Nb4W3Mo4, (110) film, about 9 Å thick (on the ordered crystal's own axes), with Co for the outermost W; PBEsol; average distance from each atom to its closest neighbor: 2.594 Å; height difference Δz between the highest and lowest atoms: 7.957 Å; shortest interatomic distance between a substituted site and the remainder of the film: 2.430 Å
LaCuIn2 (Cmcm); PBEsol; volume: 23 Å³ per atom